Calculated properties

crystal  symmetry  functional  formation energy from the elements [eV atom⁻¹]
TiS5  #63  MACE-MPA-0+D3(BJ) (machine-learned potential)  -0.68
Pb4GeS4Se  #160  MACE-MPA-0 (machine-learned potential)  -0.47